Computed values

Cd2Zn2Te3S [Cm]; Stillinger-Weber (force field); B_0: 55 GPa
Ag₄CuNiIr [Cm, #8]; MACE-MPA-0 (machine-learned potential); shear sound speed (polycrystalline): 1.838 km/s; Debye temperature (elastic): 247.1 K
PtSSe [P3̄m1, #164], two-dimensional crystal, 1 ML; rev-vdW-DF2 (remark: doubtful); conduction band minimum below the vacuum level: 4.34 eV
CaLi₂I₄(110) surface [C2/m, #12], film 8.6 angstroms in thickness; DFT-r2SCAN; surface energy per unit area: 0.19 J m-2
Al₂Ga₄PAs₅ [Pm, #6]; DD-RSH-CAM; computed maximum bandgap in the neighbourhood of the Fermi energy: 1.971 eV; computed ε(lowest unoccupied) − ε(highest occupied): 1.971 eV
Nb2VWC3 [R3m], neutral Nb-on-W antisite, 28-atom cell; HSE03; density of states within about 0.4 eV of the Fermi energy: 0.284 states/eV per atom
La3ZnN, (11-20) film, about 11 Å thick (on the ordered crystal's own axes), with Lu for the outermost La; SG4; electron work function: 2.51 eV
ZnCaO₂ [Pnma, #62], point defect V_O (q = 0) (5-fold site), 32-atom supercell; DFT-r2SCAN (remark: doubtful: the result may have an error that comes from the set-up or the analysis); average outward relaxation of the first-neighbor shell around the defect: -0.231 Å
In₅Nb₂(100) surface [P4/mbm, #127], film 10.0 angstroms in thickness; DFT-HSE06 (remark: doubtful: it includes the strain energy of another functional's geometry); surface energy per unit area: 1.42 J m-2
Al₃InB₄As₈ [Cm, #8], point defect C_As (site 7 of 8), 1 in every 24 substituted; DFT-r2SCAN; cell parameter a: 6.379 Å; length of lattice vector b: 3.683 Å; lattice parameter c: 24.96 Å; average distance from the dopant site to its nearest neighbor: 1.566 Å; volume change per atom: -3.173 %
CaRu2GeAs [I4mm]; SevenNet-l3i5 (machine-learned potential); mean atomic volume: 18.6 Å³ per atom
Ta₂TiHfSi₂ [Fmm2, #42]; DFT-r2SCAN; mean atomic volume: 17.2 Å³ per atom
Al2Ge2O7 [P21/c], (010) surface, 9.6 Å film; DFT-r2SCAN; VBM depth below vacuum: 8.08 eV
Al₇Cr [Fm3̄m, #225], point defect Al_Cr (q = 0), 32-atom simulation cell, Al-rich chemical potentials; mBEEF (remark: doubtful); defect formation energy: -0.03 eV
Zr₆GeSb₂(101̄0) surface [P6̄2m, #189], film 19.5 angstroms in thickness; r²SCAN+SOC; electron work function: 3.75 eV
SnZnCu₄ [F4̄3m, #216], point defect Ga_Sn, 1 in every 4 substituted; DFT-r2SCAN (remark: doubtful); ΔE_sub: 0.15 eV
Fe2CoPtB2 [Fmm2], (110) surface, 3.7 Å film; DFT-PBEsol; electron work function: 4.77 eV
SrAu2Ag2 [I4/mmm]; TM; density of states within about 0.4 eV of the Fermi energy: 0.349 states/eV per atom
Cu₅Co₂(100) surface [C2/m, #12], film 8.2 angstroms in thickness; DFT-HSE06 (remark: doubtful: the cells may be in different spin or electronic states, so their differences needn't come from the stated change); density of states within about 0.2 eV of the Fermi energy: 0.298 states/eV per atom; electron spin polarization in an energy window around E_F: -12.69 %; maximum local spin moment: 2.040 μ_B
InZnHf₂(110) surface [P4/mmm, #123], film 8.5 angstroms in thickness; HISS; electron work function: 4.03 eV
V₂Mo₂S₅Te₃ [P3m1, #156], neutral vanadium-on-Mo antisite (next to 6 Te), 36-atom supercell; DFT-r2SCAN; density of states within about 0.4 eV of the Fermi energy: 0.337 states/eV per atom; electron spin polarization in an energy window around E_F: -16.03 %; total magnetic moment per cell: 7.211 μ_B; maximum local spin moment: 1.147 μ_B
ZnSiO₃ [Ibam, #72], point defect Mn_Si, 1 in every 8 substituted; DFT-PBEsol; ΔE_sub: 4.81 eV
TiPd2 [I4/mmm], Au substituting for Ti, 11.1% Au; DFT (LDA); density of states within about 0.4 eV of the Fermi energy: 0.617 states/eV per atom
Ni₃Pt(112̄0) surface [R3̄m, #166], film 3.9 angstroms in thickness; BEEF-vdW; magnetic moment: 0.67 μB/atom